{"compound": "the reaction AlI3* → AlI2* + I* on Al/Rh-terminated RhAl(110) precovered with 11.9 F per nm²", "system": "1.01 nm² cell", "method": "optB88-vdW//rev-vdW-DF2", "remark": "the same calculation in rev-vdW-DF2 missed its lab check on clean surfaces' barriers; the surface itself rearranges; the layer rearranges into a lower form than its reference; an adsorbed state may be short-lived; it may split as it lands; the layer has a lower arrangement that the search missed; the saddle has no imaginary mode on a rigid slab; counts from the reactant's rearranged layer; may include a further rebuilding of the surface", "activation barrier from the adsorbed reactant [eV]": 0.08}
{"compound": "bond-breaking step CH3OH* → CH2OH* + hydrogen adatom on molybdenum (110) with a preadsorbed C6H6 density of 1.7 nm⁻²", "system": "1.75 nm² of surface per periodic cell", "method": "rev-vdW-DF2", "C-H distance in the transition state (breaking bond) [Å]": 1.45, "magnitude of the transition state's imaginary frequency (rigid slab) [cm-1]": 1090, "net Bader charge on the adsorbate in the transition state [e]": -0.41, "zero-point correction to the forward barrier [eV]": -0.17}
{"compound": "bulk solid ScF3", "space_group": "Pm-3m", "system": "etch reaction ScF3(s) + NH3(g) → ScF2(NH2)(g) + HF(g)", "method": "ωB97M-V//r2SCAN+rVV10", "remark": "only r2SCAN+rVV10 has a lab check's verdict", "overall reaction energy per atom removed [eV]": 5.03}
{"compound": "(101) surface of α-cristobalite SiO2 with 4.9 Q³ silanols/nm²", "system": "band of the rock of CH3 bonded to N (mixed with the rock of CH3 bonded to C; the higher in wavenumber of 2 such; one mode per cell) at the reacting site before the step O-Hf(NEtMe)(OH)2* + H2O → O-Hf(OH)3* + HNEtMe (earlier: Hf(NEtMe)4 binds at O-H and loses NEtMe as HNEtMe, then H2O replaces the grafted group's NEtMe with OH, releasing HNEtMe (twice)), cell covering 1.6 square nanometres", "method": "r2SCAN+rVV10", "remark": "such values missed their lab check in r2SCAN+rVV10", "harmonic wavenumber [cm-1]": 1243}
{"compound": "diffusion of the Al self-interstitial along the coincidence interface of NiAl(110) with Ta-terminated WC-type TaN(0001)", "system": "13:20 heterointerface supercell, azimuthal angle 16.1°, misfit strain of 1.5% and -0.6% accommodated in TaN", "method": "DFT (PBEsol)", "remark": "the same calculation in r2SCAN missed its lab check; an idealized interface; the defect's lowest form includes an antisite, and might come apart", "segregation energy from the same defect in bulk NiAl (negative if bound) [eV]": -3.49}
{"compound": "deposition of iridium on Ir(100) by thermal ALD cycles of Ir(CF3COCHCOCF3)(CO)2/H2", "system": "doses: 10 Pa for 2 s then 100 Pa for 10 s, with 5 s purges, hfac: hexafluoroacetylacetonate", "method": "a mean-field microkinetic model on rev-vdW-DF2 (worse than guessing on published processes)", "remark": "this model missed its lab check; the model has no sink for the precursor's carbon, so any that stays limits growth; no growth of Ir, with solid C favoured; that may be false, as this functional puts deposition too far uphill", "net Ir growth per cycle (100 °C) [atoms/nm²]": 0.0085}
{"compound": "one C atom on free-standing graphene with a divacancy whose 4 rim atoms are replaced by N", "method": "r2SCAN+rVV10", "remark": "only between two bound sites, not for getting free; leaving the opening costs more; changing places with one of the sheet's atoms may be far easier", "zero-point correction to the barrier to pass through the sheet from where it lands [eV]": -0.01}
{"compound": "bare monoclinic HfO2(001)", "system": "surface Hf atom (bonded to 5 O and H, and to C of the adsorbate; 0.8 Å below the adsorbate-free surface's top heavy atom) beside intact adsorbed AlEt3, coverage 0.95 per nm²", "method": "r2SCAN+rVV10", "remark": "the surface is metastable, as it has a lower form; at best metastable, as a reacted form is lower", "shortest bond length Hf-O [Å]": 1.98, "longest bond length Hf-O [Å]": 2.43, "bond length Hf-H [Å]": 2.32, "bond length Hf-C (to the adsorbate) [Å]": 2.48}
{"compound": "2-atom Bi cluster adsorbed on Si(111) whose top Si atoms each carry one CH3", "system": "adsorption only, no surface reaction", "method": "DFT (PBEsol)", "remark": "the same calculation in r2SCAN+rVV10 missed its lab check", "energy of the heaped or upright form less the flat-lying form [eV]": 0.01}
{"compound": "the first transition state in the aqueous cleavage of the Si-O bond of SiF3-OSi(OH)3 (a cluster model of SiO2) by acid hydrolysis with H3O⁺", "system": "2 further explicit waters, etchant at 1 mol/L, associative path; at this point: Si-O forms", "method": "ωB97M-V/SMD//B3LYP-D4", "Si-O Wiberg bond order (bond to the leaving group)": 0.73, "intrinsic atomic orbital charge on the central Si [e]": 2.08, "intrinsic atomic orbital charge on the leaving O [e]": -1.02, "Si-O Wiberg bond order (forming bond)": 0.25}
{"compound": "RuAl(110)/SiO2(0001) coincidence interface (α-quartz, O-terminated), W on Al site", "system": "areal solute density 1/1.26 nm⁻², commensurate 10:6 surface cells, θ = 0°, ε(SiO2) = 1.1%, -1%", "method": "RPBE", "remark": "the same calculation in r2SCAN missed its lab check; an idealized interface, with no sites tried inside the SiO2; the partner has distorted; the host has moments that may be an artifact; the interface was relaxed in a higher electronic state; the conductor would break within itself first; the fracture surfaces are metastable; the bare oxygen-rich face may have a lower form", "Rice-Wang change in the work of separation per solute atom (negative if embrittling) (solute on the RuAl fracture surface) [eV]": -0.01}
{"compound": "MoP", "space_group": "P-6m2, No. 187", "system": "Ca impurity, chemical potentials bounded by the elemental phases or spontaneous vacancy formation, competing compounds not considered", "method": "r2SCAN meta-GGA", "remark": "this method missed its lab check; this route is in doubt", "equilibrium activation energy of diffusion by Mo vacancies, from its most stable site (Mo-rich) [eV]": 6.02, "equilibrium activation energy of diffusion by Mo vacancies, from its most stable site (P-rich) [eV]": 4.61}
{"compound": "rock-salt PbSe", "space_group": "Fm-3m", "system": "interstitial Mg, in the growth that favours it most, with chemical potentials relative to the elements of -1.61 eV for Mg", "method": "r2SCAN+rVV10 with HSE06 band edges", "remark": "a lower state may be missing; not checked against measurements", "formation energy with Fermi level at valence band top (charge +2) [eV]": 0.34, "formation energy with Fermi level in mid gap [eV]": 1.06}
{"compound": "fluorinated alpha-Al2O3 (0001) bearing 5.1 on-top F/nm² and 5.1 bridge-bonded F/nm²", "system": "recoil ejection of O from the surface, O atom 2.37 Å below the topmost atom, with 3 O-Al bonds to the surface, recoil along the outward surface normal, 1.37 nm² cell, 0 K", "method": "r2SCAN meta-GGA", "remark": "on a coarse k-mesh that may miss the band edges", "computed band gap of the slab (before the kick) [eV]": 6.56}
{"compound": "Hf0.5Zr0.5O2 (polar orthorhombic, No. 29) doped with Y and P on 6.25% and 6.25% of the cation sites respectively", "system": "cell and ions relaxed to zero stress, single Hf14Zr14Y2P2O64 SQS cell, single-domain state, 1 along the long axis, 3 along P measured from the fluorite phase", "method": "DFT-LDA", "remark": "not checked against measurements", "piezoelectric constant e31 [C/m²]": -0.70, "piezoelectric constant e32 [C/m²]": -1.33, "piezoelectric constant e15 [C/m²]": 0.11, "piezoelectric constant e24 [C/m²]": 0.85}
{"compound": "amorphous 5:1:6 indium-gallium-zinc oxide", "system": "O atom (bonded to 3 In; to 4 In without the defect; 2.95 Å from the defect) at interstitial H (charge -1; as H on metal; nearest metals In at 1.8 Å, In at 1.9 Å, In at 2.8 Å, Ga at 3.1 Å and In at 3.5 Å)", "method": "HSE06 on r2SCAN geometries", "remark": "such values missed their lab check; a learned potential made the glass; usually not the lowest form at this charge; includes a lasting rearrangement of the glass", "quadrupole coupling C_Q of ¹⁷O [MHz]": 4.42}
{"compound": "additional Br atom in a-TaN", "system": "ground-state site, average across supercells", "method": "r2SCAN meta-GGA", "remark": "a most stable site has a host atom moved to another place, and a lower one may have been missed; a learned potential made the glass", "distance from Br to the nearest host atom [Å]": 2.62, "coordination number of Br": 8}
{"compound": "Hf0.5Zr0.5O2 (polar orthorhombic Pca2₁) doped with Ba on 3.12% of the cation sublattice and charge-balanced by vacancies on 1.56% of O sites", "system": "(111) layer under equibiaxial strain of 0%, one Zr16Hf15BaO63 special quasi-random cell, domain-wall-free polarization reversal through the tetragonal phase", "method": "DFT (PBEsol)", "remark": "the same calculation in r2SCAN+rVV10 missed its lab check; real films switch at far lower fields", "intrinsic coercive field from the path's steepest slope (forward) [MV/cm]": 12.0, "intrinsic coercive field from the path's steepest slope (backward) [MV/cm]": 6.1}
{"compound": "aqueous reaction Si(CH3)(OH)2-OSiH3 + H2O (Si–O cleavage, low-k organosilicate cluster model)", "system": "pure water, 2 explicit water molecules added, via the associative pathway", "method": "ωB97M-V/SMD//B3LYP-D4", "remark": "this method missed its lab check", "electronic energy of the product complex relative to the separated reactants [kJ/mol]": -28.7}
{"compound": "amorphous Ga-Zn-O with Ga:Zn = 1:1", "system": "O atom (bonded to 1 Ga and 3 Zn; 3.00 Å from the defect) at an O vacancy (charge 0; the missing O was bonded to 2 Ga and 1 Zn; nearest metals Ga at 1.2 Å, Ga at 1.7 Å, Zn at 2.7 Å, Ga at 3.1 Å and Zn at 3.3 Å)", "method": "r2SCAN meta-GGA", "remark": "not checked against measurements; a learned potential made the glass; with the core hole its sign may differ", "initial-state O 1s binding-energy shift (relative to its element's mean in the defect-free film) [eV]": -0.03, "initial-state O 1s binding-energy shift (relative to the same atom without the defect) [eV]": 0.15}
{"compound": "a-SiO_x with x = 1.5 (simulation cell: Si44O66)", "system": "one HF molecule, deepest energy well in a single cell, centered 2.42 Å from the closest atom of the undisturbed matrix, with a closest contact of 1.48 Å between H and O", "method": "rev-vdW-DF2 on r2SCAN+rVV10 geometries", "remark": "not checked against measurements; the glass is a bond-switching model", "solution energy (from the free gas, negative if bound) [eV]": -0.49}
{"compound": "gas-phase protolysis Ru(CH3)Cp(CO)2 + N2H4 → Ru(NH2NH)(CH3)(CO)2 + CpH", "method": "PW6B95-D3(BJ)//ωB97X-D3(BJ)", "remark": "the same calculation in ωB97M-V missed its lab check on activation energies; the saddle lies below the separated products", "activation enthalpy at 298 K (from separated reactants, singlet path) [kJ/mol]": 104.5}
{"compound": "*PH3 → *PH2 + *H on the Co/Si-terminated CoSi2(110) facet", "method": "harmonic transition-state theory on RPBE//rev-vdW-DF2", "log10 of the forward rate constant in s⁻¹ (200 °C)": 3.8, "log10 of the forward rate constant in s⁻¹ (300 °C)": 5.3, "log10 of the forward rate constant in s⁻¹ (400 °C)": 6.4, "log10 of the backward rate constant in s⁻¹ (300 °C, per site at unit coverages)": 6.0, "log10 of the reaction probability per collision from the gas (300 °C)": -3.2}
{"compound": "C–H activation step 1,3-CHD(ad) → c-CH2CHCHCHCHCH(ad) + H(ad) on rhodium (100)", "system": "chd: 1,3-cyclohexadiene", "method": "harmonic transition-state theory on optB88-vdW//rev-vdW-DF2", "remark": "the same calculation in rev-vdW-DF2 missed its lab check on barriers", "log10 of the forward rate constant in s⁻¹ (200 °C)": 11.3, "log10 of the forward rate constant in s⁻¹ (300 °C)": 11.6, "log10 of the forward rate constant in s⁻¹ (400 °C)": 11.9, "log10 of the backward rate constant in s⁻¹ (300 °C, per site at unit coverages)": 5.3, "log10 of the reaction probability per collision from the gas (300 °C)": 0.0}
{"compound": "wurtzite GaN", "space_group": "P63mc", "system": "Fe on Ga's site next to O on N's site, charge 0, spin 2, about Cs symmetry, nucleus: Fe with 3 N at 1.98 to 2.07 Å and 1 O at 2.20 Å, part of the defect and with the most spin", "method": "HSE06 hybrid DFT", "remark": "transition-metal guests' couplings missed their lab check; the orbital term is left out, and may be large", "isotropic ⁵⁷Fe hyperfine coupling a [MHz]": -11.2, "axial ⁵⁷Fe hyperfine coupling b (A∥ = a + 2b) [MHz]": 5.75}
{"compound": "cubic GaAs", "system": "chromium in an interstitial position, defect conc. 1E20/cm3, q = +1, 5 unpaired e⁻, excl. free-carrier scattering", "method": "HSE06 (partly with r2SCAN force constants) + T-matrix and Boltzmann transport", "remark": "the same calculation in r2SCAN missed its lab check on dopants that give free carriers; the defect's scattering is probably a little low; leaves out scattering by the defect's spin or reorientation", "reduction of the lattice thermal conductivity at 300 K [%]": 38, "added thermal resistivity at 300 K [m K/kW]": 13}
{"compound": "rock salt MgO", "system": "hafnium dopant on a magnesium site, μ_tot(q = +1) = 1 μB, μ_tot(q = 0) = 2 μB", "method": "HSE06 hybrid DFT", "remark": "from an extrapolated curve; such values missed their lab check", "relaxation energy (charge 0, from the geometry of charge +1) [eV]": 1.25, "Huang Rhys factor (charge 0, from the geometry of charge +1)": 18}
{"compound": "bimolecular gas-phase abstraction step CH3 + Sn(CH3)4 → CH4 + Sn(CH2)(CH3)3", "method": "transition-state theory with Eckart tunneling on CCSD(T)//ωB97X-D3(BJ)", "remark": "this method's rates of abstraction were about tenfold off measurements; its basis overbinds saddles with such heavy atoms, so the barrier is probably too low", "log10 of the rate constant in cm³ molecule⁻¹ s⁻¹ (100 °C, high-pressure limit)": -18.4, "log10 of the rate constant in cm³ molecule⁻¹ s⁻¹ (200 °C, high-pressure limit)": -17.2, "log10 of the rate constant in cm³ molecule⁻¹ s⁻¹ (300 °C, high-pressure limit)": -16.3, "log10 of the rate constant in cm³ molecule⁻¹ s⁻¹ (400 °C, high-pressure limit)": -15.6}
{"compound": "AlH(CH3)2* dissociation into Al(CH3)2* and H* on Al-terminated Al3Ti(110) with 10.0 preadsorbed Cl atoms per nm²", "system": "1.4 nm² of surface per periodic cell", "method": "harmonic transition-state theory on optB88-vdW//rev-vdW-DF2", "remark": "the same calculation in rev-vdW-DF2 missed its lab check on clean surfaces' barriers; the surface itself rearranges; the layer rearranges into a lower form than its reference; an adsorbed state may be short-lived; the layer has a lower arrangement that the search missed; the barrier may be far too high, as the path may not begin at the reactant's lowest pose; the saddle has no imaginary mode on a rigid slab; may include a further rebuilding of the surface", "log10 of the backward rate constant in s⁻¹ (300 °C, per site at unit coverages)": 4.9}
{"compound": "gaseous GeMe3(dmp)", "system": "name: (3-dimethylaminopropyl)trimethylgermane", "method": "ωB97M-V//ωB97X-D3(BJ)", "N 2p share of the orbital emptied by vertical ionization [%]": 66, "H 1s share of the orbital emptied by vertical ionization [%]": 22, "C 2p share of the orbital emptied by vertical ionization [%]": 6, "N 2s share of the orbital emptied by vertical ionization [%]": 4, "root-mean-square radius of the orbital emptied by vertical ionization [Å]": 1.5}
{"compound": "Si3N4(0001) (beta phase) with surface concentrations of 6.0 × 10¹⁴ F/cm² and 6.0 × 10¹⁴ NH/cm²", "system": "ligand transfer F* + SiCl2(CH3)2 → Cl* + SiFCl(CH3)2, which hands Cl to a top Si atom (originally bonded to 3 N and 1 F), simulation cell with a 1.50 nm² cross-section parallel to the surface", "method": "ωB97M-V//r2SCAN+rVV10 with a CCSD(T) cluster correction", "remark": "not checked against measurements", "adsorption energy before reaction (negative if bound) [eV]": -0.45, "reaction energy (from the separated reactants to the separated products) [eV]": 0.17, "reaction energy (from the separated reactants to the adsorbed products, before desorption) [eV]": -0.38, "desorption energy of the gaseous product [eV]": 0.55}
{"compound": "CH2CHCH on Si-terminated MnP-type RhSi(011) (cell axes b < a < c) pre-covered with 10.1 Si/nm²", "system": "1.58 nm² of surface per periodic cell", "method": "rev-vdW-DF2", "remark": "this method missed its lab check on clean surfaces; the search may have missed a lower arrangement of the layer", "formation energy (against CH4(g) and H2(g)) [eV]": 2.05, "change in adsorption energy from the clean surface (positive if weaker) [eV]": -0.51}